Calculated properties

Ru(0001) with one hcp-bound O atom per four top-layer Ru atoms (2×2 periodicity), C atom (bonded to 3 C) of intact adsorbed Pt(MeCp)Me3, coverage 0.99 per nm²; r2SCAN ΔSCF on r2SCAN+rVV10 geometries (remark: not checked against measurements; partly dissociated, with a bond stretched by over 18%); core-level C 1s binding-energy shift (relative to C bonded to 3 C and Pt in gaseous Pt(MeCp)Me3, after adding the adsorbate-free surface's work function) -1.63 eV; initial-state part of the C 1s shift (relative to C bonded to 3 C and Pt in gaseous Pt(MeCp)Me3, after adding the adsorbate-free surface's work function) 0.30 eV; final-state (screening) part of the C 1s shift (relative to C bonded to 3 C and Pt in gaseous Pt(MeCp)Me3, after adding the adsorbate-free surface's work function) -1.93 eV